Formula  Space group  Method  Remark  Directional harmonic mean hole mass ⟨1/mh*⟩⁻¹ [m_e]
Hf2SnS4Se2  Cm  r2SCAN+D3(BJ)  doubtful  1.077